- Cmcm Sr2Ta2O7(010) on P63/mmc CuAlO2(10-10): r²SCAN+rVV10 interfacial work of separation 0.838 J/m2, d_min (film–substrate) 2.16 Å, potential step due to the interface dipole -2.31 eV